Calculated properties

crystal  space group  theory  result
tetragonal LaSbOTe$_2$  P4/nmm  r2SCAN+rVV10  theoretical layer band gap 0.00 eV
trigonal YSiTe$_3$  P$\bar{3}$1m  HSE06  theoretical layer band gap 1.65 eV
monoclinic Ru$_2$Te$_3$Se  Pm  HSE06  theoretical layer band gap 1.37 eV
rhombohedral ScP$_2$S$_6$  R3  r2SCAN+rVV10  theoretical layer band gap 0.00 eV
monoclinic SrGeI$_4$  C2/m  HSE06  theoretical layer band gap 3.24 eV
C18H10FeN6Pd  Pnnm  HSE06  theoretical layer band gap 3.19 eV
FeVSe2  P-4m2  r2SCAN+rVV10  theoretical layer band gap 0.00 eV; theoretical layer gap of one spin 1.36 eV
NbIrSe4  Pmn21  r2SCAN+rVV10  theoretical layer band gap 0.28 eV; theoretical layer least direct gap 0.29 eV; theoretical layer band gap with spin-orbit coupling 0.20 eV
monoclinic uranium titanium chloride (UTiCl$_6$)  C2/m  HSE06  theoretical layer band gap 1.09 eV
PbAc2I2  R-3m  HSE06  theoretical layer band gap 0.78 eV
rhombohedral zinc telluride (ZnTe)  R$\bar{3}$m  HSE06  theoretical layer band gap 1.93 eV
monoclinic yttrium neptunium chloride (YNpCl$_6$)  C2  HSE06  theoretical layer band gap 3.69 eV